First-principles data

Q: What does r²SCAN+rVV10 give for a surface Si atom (bonded to H and 2 Si, and to C of the adsorbate; 1.4 Å below the adsorbate-free surface's top heavy atom) beside reacted HCHO (inserted into a surface Si-Si bond) on OH/H-terminated Si(100)-(2×1) (one of each per dimer, all OH on the same side of the dimer row) (coverage 0.85 per nm²) (remark: the surface is metastable, as it has a lower form; other products may be lower)?
A: The bond length d(Si-H) is 1.50 angstrom, the Si-Si bond length (min) is 2.34 angstrom, the longest Si-Si bond distance is 2.36 angstrom and the distance from surface Si to the bonded C atom of the adsorbate is 1.92 angstrom.

Task: estimate the r²SCAN+rVV10 result for a Si atom (in C4H11NSi; bonded to H and N, and to O and Ir of the surface) of reacted SiH3(NEt2) (split into C4H11NSi (on Ir and O), OH (with O from the slab, with no bond to the surface) and H (on Ir)) on (2×2) phase of fcc-site O on Ir(111) at 1/4 ML coverage (coverage 0.98 per nm²) (remark: other products may be lower).
Answer: bond length d(Si-H) 1.48 angstrom, bond length d(Si-N) 1.86 angstrom, adsorbate–surface Si–O bond length 1.65 angstrom, adsorbate–surface Si–Ir bond length 2.32 angstrom and height above the topmost non-hydrogen atom of the adsorbate-free surface 1.1 angstrom

Task: estimate the r²SCAN+rVV10 result for a Si atom (bonded to H, and to 2 Si and 2 Ti of the surface) of intact adsorbed SiH3 on clean C54-TiSi2(001) slab (coverage 0.64 per nm²) (remark: the thin slab distorts; the surface is metastable, as it has a lower form).
Answer: bond length d(Si-H) 1.48 angstrom, distance from Si to the surface Si atom it is bonded to 2.33 angstrom, adsorbate–surface Si–Ti bond length 2.89 angstrom and height above the topmost non-hydrogen atom of the adsorbate-free surface 1.6 angstrom

Task: estimate the r²SCAN+rVV10 result for a surface Si atom (bonded to H and 3 N; 0.3 Å below the adsorbate-free surface's top heavy atom) beside intact adsorbed SiHMe3 on clean (0001) surface of β-Si3N4 (coverage 0.67 per nm²) (remark: the surface is metastable, as it has a lower form; at best metastable, as a reacted form is lower).
Answer: bond length d(Si-H) 1.60 angstrom, shortest Si–N bond length 1.62 angstrom and largest bond length d(Si–N) 1.79 angstrom